Task: estimate the r2SCAN+rVV10 result for a surface O atom (bonded to 2 Al, and to F of the adsorbate; accepting an H bond from O; 0.1 Å below the adsorbate-free surface's top heavy atom) beside reacted F2 (split into F (on O) and HF (with H from the slab, with no bond to the surface)) on hydroxylated alpha-phase Al2O3 (0001) with 15.3 × 10¹⁴ bridging OH groups per cm² (coverage 0.73 per nm²) (remark: other products may be lower).
Answer: shortest bond length O-Al 1.87 Å, longest bond length O-Al 2.00 Å, bond length O-F (to the adsorbate) 1.45 Å and hydrogen-bond length from H to its acceptor (accepted from O) 2.03 Å